Calculated properties

According to LAK with a full core hole on r2SCAN geometries, an O atom (neighbours Ga at 1.93 Å (which has 5 O), Ga at 1.96 Å (4 O), In at 2.10 Å (6 O), In at 2.28 Å (6 O); 3.58 Å from the defect) at an O vacancy (charge +2; the missing O was bonded to 3 Ga; nearest metals Ga at 1.6 Å, Ga at 2.4 Å, Ga at 3.1 Å, In at 3.3 Å and Ga at 3.6 Å) in amorphous indium-gallium oxide (1:5 In:Ga) (1 eV broadening, energies calibrated against the measured ZnO peak) (remark: such values missed their lab check; a learned potential made the glass; includes a lasting rearrangement of the glass) has an O K-edge onset energy (σ = 0.25 Mb) of 532.54 eV, an O K-edge XAS centroid (528–548 eV) of 538.69 eV, an E_peak (O K-edge XAS, peak 1 of 4) of 534.4 eV, an energy of the 2nd of 4 maxima in the oxygen K-edge X-ray absorption spectrum of 536.5 eV, an energy of the 3rd of 4 peaks in the O K-edge XAS spectrum of 540.5 eV and an E_peak (O K-edge XAS, peak 4 of 4) of 546.4 eV.
At the LAK with a full core hole on r2SCAN geometries level, an O atom (neighbours Zn at 1.93 Å (which has 4 O), In at 2.07 Å (6 O), In at 2.10 Å (5 O)) in amorphous indium-zinc oxide (5:1 In:Zn) (defect-free quenched configuration #6, spectral broadening 1 eV, measured ZnO peak used as the energy calibration standard) (remark: such values missed their lab check; a learned potential made the glass) shows an O K-edge onset energy (σ = 0.25 Mb) of 531.06 eV, an O K-edge XAS centroid (528–548 eV) of 538.43 eV, an E_peak (O K-edge XAS, peak 1 of 4) of 533.1 eV, an energy of the 2nd of 4 maxima in the oxygen K-edge X-ray absorption spectrum of 539.2 eV, an energy of the 3rd of 4 peaks in the O K-edge XAS spectrum of 541.6 eV and an E_peak (O K-edge XAS, peak 4 of 4) of 545.1 eV.
According to r2SCAN with a full core hole, an O atom (neighbours Ga at 1.87 Å (which has 4 O), In at 2.02 Å (5 O), In at 2.14 Å (5 O)) in reduced-density amorphous InGaZnO4 (ρ = 5.53 g cm⁻³) (defect-free cell from quench 5, reconstructed into a lower-energy geometry, 1 eV spectral smearing, energy scale anchored to the experimental peak of ZnO) (remark: such values missed their lab check; a learned potential made the glass) has an O K-edge onset energy (σ = 0.25 Mb) of 531.62 eV, an O K-edge XAS centroid (528–548 eV) of 538.50 eV, an E_peak (O K-edge XAS, peak 1 of 4) of 533.2 eV, an energy of the 2nd of 4 maxima in the oxygen K-edge X-ray absorption spectrum of 535.0 eV, an energy of the 3rd of 4 peaks in the O K-edge XAS spectrum of 537.5 eV and an E_peak (O K-edge XAS, peak 4 of 4) of 544.7 eV.
According to r2SCAN with half a core hole, an O atom (neighbours Ga at 1.83 Å (which has 5 O), Ga at 1.93 Å (6 O), Zn at 2.10 Å (4 O), Ga at 2.12 Å (5 O); 3.88 Å from the defect) at an O vacancy (charge +2; the missing O was bonded to 1 In, 1 Ga and 1 Zn; nearest metals Zn at 2.2 Å, In at 2.4 Å, Ga at 2.7 Å, Ga at 3.2 Å and Ga at 3.8 Å) in amorphous In-Ga-Zn oxide (In:Ga:Zn = 1:4:1) (1 eV broadening, energy scale calibrated to ZnO's measured peak) (remark: such values missed their lab check; a learned potential made the glass) has an O K-edge onset energy (σ = 0.25 Mb) of 532.83 eV, an O K-edge XAS centroid (528–548 eV) of 539.62 eV, an E_peak (O K-edge XAS, peak 1 of 3) of 535.2 eV, an energy of the 2nd of 3 maxima in the oxygen K-edge X-ray absorption spectrum of 538.7 eV and an energy of the 3rd of 3 peaks in the O K-edge XAS spectrum of 541.3 eV.
According to r2SCAN with half a core hole, an O atom (neighbours Zn at 1.90 Å (which has 4 O), Zn at 2.07 Å (4 O), In at 2.24 Å (5 O), In at 2.26 Å (6 O)) in amorphous In-Zn oxide (In:Zn = 1:2) (defect-free, quenched sample 4, 1 eV broadening, energy scale calibrated to ZnO's measured peak) (remark: such values missed their lab check; a learned potential made the glass) has an O K-edge onset energy (σ = 0.25 Mb) of 531.42 eV, an O K-edge XAS centroid (528–548 eV) of 538.43 eV, an E_peak (O K-edge XAS, peak 1 of 3) of 533.3 eV, an energy of the 2nd of 3 maxima in the oxygen K-edge X-ray absorption spectrum of 537.4 eV and an energy of the 3rd of 3 peaks in the O K-edge XAS spectrum of 545.1 eV.
According to r2SCAN with a full core hole, an O atom (neighbours Ga at 1.84 Å (which has 4 O), In at 2.13 Å (5 O), In at 2.15 Å (5 O); 2.36 Å from the defect) at an O vacancy (charge 0; the missing O was bonded to 1 In, 1 Ga and 2 Zn; nearest metals Zn at 1.6 Å, Zn at 1.6 Å, In at 2.0 Å, Ga at 2.3 Å and Zn at 3.3 Å) in amorphous phase of In-Ga-Zn-O with 2:1:3 cation stoichiometry (1 eV broadening, energies calibrated against the measured ZnO peak) (remark: such values missed their lab check; a learned potential made the glass) has an O K-edge onset energy (σ = 0.25 Mb) of 531.83 eV, an O K-edge XAS centroid (528–548 eV) of 538.37 eV, an E_peak (O K-edge XAS, peak 1 of 2) of 533.0 eV and an energy of the 2nd of 2 maxima in the oxygen K-edge X-ray absorption spectrum of 534.8 eV.
According to LAK with a full core hole on r2SCAN geometries, an O atom (neighbours Ga at 1.94 Å (which has 4 O), In at 2.13 Å (5 O), In at 2.17 Å (4 O), In at 2.24 Å (6 O)) in amorphous phase of In-Ga-Zn-O with 3:2:1 cation stoichiometry (defect-free quenched configuration #2, spectral broadening 1 eV, measured ZnO peak used as the energy calibration standard) (remark: such values missed their lab check; a learned potential made the glass) has an O K-edge onset energy (σ = 0.25 Mb) of 532.30 eV, an O K-edge XAS centroid (528–548 eV) of 538.33 eV, an E_peak (O K-edge XAS, peak 1 of 3) of 533.7 eV, an energy of the 2nd of 3 maxima in the oxygen K-edge X-ray absorption spectrum of 537.6 eV and an energy of the 3rd of 3 peaks in the O K-edge XAS spectrum of 544.7 eV.